Simulation summary

compound  space group  case  functional  isotropic ¹³C hyperfine coupling constant [MHz]  b(¹³C) (where A∥ = a + 2b) [MHz]  atomic spin population (Voronoi partitioning) [electrons]
4H-SiC  P63mc  interstitial Pt, 4H polytype, charge +1, spin 1/2, about C1 symmetry, nucleus: C with 4 Si at 1.88 to 1.90 Å, 2.99 Å from the atom with the most spin  DD-PBE0 on HSE06 geometries  21.1  3.61  0.035